Simulation summary

Task: estimate the r²SCAN result for Si substituting for P in InAlPAs in P-4m2 (1 in 8).
Answer: lattice parameter a 4.078 Å, c-axis length 11.72 Å, ⟨dNN⟩ (dopant site, 4-fold coordination) 2.515 Å and relative change in volume per atom 0.673 %

Q: What does r²SCAN give for a Pd_Rh center (14-fold site) in Ti2FeRh5B2 in P4/mbm, No. 127 (1 out of 20)?
A: The lattice parameter a is 9.089 Å, the c-axis length is 3.042 Å, the ⟨dNN⟩ (dopant site, 2-fold coordination) is 2.208 Å and the relative change in volume per atom is 0.218 %.

Q: What does r²SCAN give for a Ni_Fe center in FeSO4F in C2/c, No. 15 (1 out of 4) (remark: not the ground state)?
A: The lattice parameter a is 7.243 Å, the unit cell dimension b is 7.138 Å, the c-axis length is 7.229 Å, the ⟨dNN⟩ (dopant site, 6-fold coordination) is 1.943 Å and the relative change in volume per atom is -1.928 %.

Q: What does r²SCAN give for a Cd_Ag center in BaAg2SiSe4 in I-42m, No. 121 (25% Cd doping)?
A: The lattice parameter a is 7.223 Å, the c-axis length is 8.245 Å, the ⟨dNN⟩ (dopant site, 4-fold coordination) is 2.805 Å and the relative change in volume per atom is 2.247 %.